With SCAN, we obtain for a nanosheet of Tl₂O (remark: doubtful: it includes the strain energy of another functional's geometry) a formation enthalpy of -0.62 eV per atom. With PET-OMat-S (machine-learned potential), we obtain for GeSnSSe (P4/mmm) a cell volume per atom of 24.1 Å3/atom.